DFT results

According to r2SCAN+rVV10, the 119Sn nuclear gamma resonance (NGR) spectrum of Y4SnSb3 (Pm-3m) has an isomer shift against CaSnO3 or SnO2 (Sn) of 2.00 mm/s and a quadrupole splitting (Sn) of 0.00 mm/s.

At the DFT-r2SCAN level, the 119Sn nuclear gamma resonance (NGR) spectrum of HfRhSn (P-62c) shows an isomer shift against CaSnO3 or SnO2 (Sn) of 1.48 mm/s, a quadrupole splitting (Sn) of -0.62 mm/s, a field gradient Vzz (Sn) of 6.55 ×10²¹ V/m² and a field gradient's asymmetry (Sn) of 0.93.